Simulation summary

gaseous Ni(C5Me5)2 / PBE0-D3(BJ) / Ni-L bond length (L bound through C) 2.169 Å / intrinsic atomic orbital charge on the central Ni 1.12 e / Bader charge of the central Ni atom 0.80 e
CHC_ads → C2_ads + H_ads step on the Ru/Si-terminated surface of CsCl-type RuSi(110) / harmonic transition-state theory on r2SCAN+rVV10//rev-vdW-DF2 (remark: the same calculation in rev-vdW-DF2 missed its lab check on barriers; the surface itself rearranges) / log10(kf/s⁻¹) at 200 °C -4.2 / log10(kf/s⁻¹) at 300 °C -1.2 / log10(kf/s⁻¹) at 400 °C 0.9 / log10 of the reverse reaction rate per site in s⁻¹ at unit coverages and 300 °C 6.1
bare alpha-Al₂O₃ (0001), surface Al atom (bonded to 5 O; 0.7 Å below the adsorbate-free surface's top heavy atom) beside reacted SiH2 (split into Si (on O) and 2 × H (on Al)), θ = 0.73 nm⁻² / PBEsol ΔSCF on r2SCAN+rVV10 geometries (remark: its lab check passed, but had no case like this; its calibration, in a metal, may not carry over; other products may be lower) / BE(Al 2p3/2) relative to E_vac of the surface prior to adsorption (single-line experimental calibration) 78.58 eV
fcc Ca (Fm-3m) / r²SCAN / unit-cell edge length a 5.567 Å; vs experiment: a = 5.588 Å (α, cF4, 298 K)
In₂O₃ in the amorphous phase, In atom (bonded to 5 O; to 6 O without the defect; 3.41 Å from the defect) at interstitial H (charge -1; as a hydroxyl; nearest metals In at 2.7 Å, In at 2.9 Å, In at 2.9 Å, In at 3.0 Å and In at 3.2 Å) / r²SCAN (remark: not checked against measurements; a learned potential made the glass; the structure isn't a minimum in HSE06; it may ionize in a larger cell; metals trap two of the electrons, and in HSE06 such forms are almost never as stable as charge +1; includes a lasting rearrangement of the glass; without the cell's charged background, about 0.2 eV higher per unit of positive charge; with the core hole its sign may differ) / initial-state contribution to the In 1s binding energy shift from the average over In atoms in the defect-free film -0.04 eV / ΔEB(In 1s, initial state) with respect to the same site in the defect-free cell 0.17 eV
MoO₂I* on O-precovered Mo(110), 10.7 O nm⁻², simulation cell of 1.12 nm² in the surface plane / rev-vdW-DF2 (remark: the layer rearranges into a higher form than its reference, and a lower one may exist; the layer has a lower arrangement that the search missed) / nearest-neighbour distance from adsorbate Mo to surface Mo 2.55 Å / shortest I–Mo bond length between adsorbate and surface 2.97 Å / shortest O–Mo bond length between adsorbate and surface 2.08 Å / Mo–I bond distance in the adsorbate 2.67 Å / d_max(Mo-O) within the adsorbate 2.07 Å
Cu (Fm-3m), silicon as a solute on the (111) face, Si adsorbed at a terrace fcc site, one atom every 7.6 Å along the step direction, unreconstructed stepped (332) surface with 11.7 Å wide terraces separated by close-packed, {111}-microfaceted B steps / GGA-PBEsol (remark: not checked against measurements; on a coarse k-mesh) / site energy referenced to the most favourable on-terrace adatom site 0.01 eV
AlH2Cp adsorbed on Al/Rh-terminated RhAl(110) / rev-vdW-DF2 (remark: this method missed its lab check; some starts fell apart, so it may be short-lived) / formation energy (against AlH2Cp(g)) -3.32 eV / formation energy, ΔE_form, using solid Al, CH₄ gas and H₂ gas as references 3.26 eV
alpha-quartz SiO₂ (P3₂21), P_Si-Oᵢ associate, charge-state-specific ground-state geometry / HSE (remark: not checked against measurements) / ΔEf (q = +1, EF = E_VBM) at a hydrostatic volume change ΔV/V0 = -1.5% 16 meV / ΔEf (q = +1, EF = E_VBM) at a hydrostatic volume change ΔV/V0 = +1.5% -8 meV / ΔE_form (-2% biaxial strain, (001) plane, q = +1, EF at VBM) -24 meV / ΔE_form (+2% biaxial strain, (001) plane, q = +1, EF at VBM) 58 meV / formation energy at -1% strain under [100] uniaxial stress relative to the unstrained crystal, charge state +1, energetically most favourable orientation, Fermi level at the valence band maximum -13 meV / formation energy at +1% strain under [100] uniaxial stress relative to the unstrained crystal, charge state +1, energetically most favourable orientation, Fermi level at the valence band maximum 14 meV
gas-phase dissociative ionization e⁻ + SiCl3(Me-amd) → SiCl2(Me-amd)⁺ + Cl + 2 e⁻, Me-amd: N,N'-dimethylacetamidinato / r2SCAN-D4//ωB97X-D3(BJ) (remark: not checked against measurements) / Eth (thermochemical, 0 K) 9.47 eV
gaseous Ru(CO)4(NCMe)⁻, doublet, in loosely held pieces, anion of: (acetonitrile)tetracarbonylruthenium / ωB97X-D3(BJ) / Ru-C distance (min.) 1.856 Å / Ru-N internuclear distance 6.506 Å
HfZrO₄ (hafnium zirconium oxide) (Pc), Nᵢ defect, polar orthorhombic phase, alternating Hf and Zr (001) layers, charge state +3, C1 symmetry / r²SCAN / mean separation of the defect's nitrogen atom from 3 neighbouring oxygen atoms 1.425 Å / total spin moment m_spin 0 μ_B
diamond cubic Si (Fd-3m), B on Si's site next to interstitial C, charge 0, spin 1/2, about C2v symmetry, nucleus: B with 1 C at 1.47 Å and 2 Si at 2.04 Å, part of the defect, 1.47 Å from the atom with the most spin / DD-PBE0 on HSE06 geometries / ¹¹B Fermi contact term A_iso -23.6 MHz / A_dip(¹¹B) (A∥ = A_iso + 2A_dip) -1.78 MHz / CQ(¹¹B) 4.69 MHz / Voronoi atomic spin population ρ 0.010 electrons
clean GaN(10-10), neutral C atom on N's site, 1.32 nm² cell / RPBE//r2SCAN+rVV10 (remark: r2SCAN+rVV10 missed its lab check) / segregation energy, 6th atomic layer → first (top) atomic layer (negative = favourable) -0.54 eV / energy change on moving the atom from the sixth layer to the second layer -0.55 eV / total-energy difference E_3rd layer − E_6th layer -0.24 eV / energy of the atom in the fourth layer relative to the sixth layer -0.17 eV
the reaction HfI3* → HfI2* + I* on Si-terminated HfSi(210) (axes b < c < a) / r2SCAN+rVV10//rev-vdW-DF2 (remark: the same calculation in rev-vdW-DF2 missed its lab check; the top lies below the separated reactants or products) / barrier height from the adsorbed reactant to the transition state 0.59 eV
loss of one Cl atom from adsorbed Al(C₂H₅)Cl₂ to the surface, forming Al(C₂H₅)Cl* and Cl*, on Al-terminated CuAl₂(001) (θ phase) / harmonic transition-state theory on optB88-vdW//rev-vdW-DF2 (remark: the same calculation in rev-vdW-DF2 missed its lab check on barriers) / log10(kf/s⁻¹) at 200 °C 10.3 / log10(kf/s⁻¹) at 300 °C 10.7 / log10(kf/s⁻¹) at 400 °C 11.1 / log10 of the reverse reaction rate per site in s⁻¹ at unit coverages and 300 °C 10.6 / base-10 logarithm of the reactive sticking coefficient at 300 °C 0.0
HCl on amorphous Si₃N₄ bearing NH₂ and NH at 4.3 and 4.3 per nm², respectively, undissociated, 0.86 molecules/nm² / rev-vdW-DF2//r2SCAN+rVV10 (remark: not checked against measurements; one small patch, and a learned potential made the glass; the surface is metastable, as it has a lower form; at best metastable, as a reacted form is lower in r2SCAN+rVV10) / adsorption energy, negative when adsorption is favourable -0.23 eV
Cu₂O(100) with 5.6 bridging OH per 100 Å² (model for the native oxide on copper), full inhibitor layer of bis(dimethylamino)dimethylsilane (bound by SiMe2(NMe2)2 + H* → SiC4H12N* + C2H7N), inhibitor coverage 1.4 nm⁻² (molecules), 1.43 nm² cell / optB88-vdW//r2SCAN+rVV10 (remark: r2SCAN+rVV10 missed its lab check on layers' densities and losses) / average reaction energy per molecule -1.30 eV / reaction energy of re-inserting the least stable molecule into the layer -1.38 eV
amorphous indium gallium zinc oxide with an atomic ratio of In:Ga:Zn = 10:1:1, Zn atom (bonded to 5 O; 3.62 Å from the defect) at an O vacancy (charge 0; the missing O was bonded to 4 In; nearest metals In at 1.7 Å, In at 2.3 Å, In at 2.6 Å, In at 2.7 Å and Ga at 3.4 Å) / LAK on r2SCAN geometries (remark: such values missed their lab check; a learned potential made the glass; it may ionize in a larger cell) / QCC C_Q for Zn-67 16.2 MHz
the gas-phase reaction CH3CH2OH + Si(NH2)4 → NH3 + Si(NH2)3(OCH2CH3), second reactant: a molecular model of an amino group; surface modeled: silicon nitride / ωB97M-V//ωB97X-D3(BJ) (remark: not checked against measurements) / ΔH‡ (298 K, singlet path, vs. separated reactants) 63.2 kJ mol⁻¹
aqueous reaction HF + H16OSi10 (SMILES O[SiH]1[SiH]2[SiH2][SiH]3[SiH2][SiH]([SiH2]2)[SiH2][SiH]1[SiH2]3) → H15FOSi10 (SMILES O[Si]1(F)[SiH]2[SiH2][SiH]3[SiH2][SiH]([SiH2]2)[SiH2][SiH]1[SiH2]3) + H2, 1 mol dm⁻³ in pure water, undissociated forms, no explicit solvent / PBE0-D3(BJ)/SMD//B3LYP-D4 (remark: checked against only a few measurements; the continuum hydrates HF too weakly) / Gibbs free energy of reaction at 25 °C -96.6 kJ mol⁻¹
As substitutional at the S site of freestanding single-layer 1T-HfS₂ / rev-vdW-DF2 (remark: a further charge may be stable) / favoured charge state q for EF in the middle of the gap -1 e
perovskite compound BaSnO₃, (110) film at -2% biaxial strain, space group Cmmm, pseudocubic axes a ≤ b / r2SCAN+rVV10 (remark: not checked against measurements; functionals give different space groups) / lattice parameter along the a axis 4.106 Å / b lattice parameter 4.106 Å / c lattice parameter 4.039 Å / volume per formula unit 68.06 Å³ / average cation–anion–cation bond angle between linked octahedra 180.0 degrees / maximum deviation of the cell angles from 90° 1.9 degrees
H⁺ + Rh + 2e⁻ channel in the electron ionization of gas-phase RhH / PBE0-D3(BJ)//ωB97X-D3(BJ) (remark: not checked against measurements; a ground state's spin is unsure; an atom's spin-orbit lowering may be too small) / Eth (thermochemical, 0 K) 16.44 eV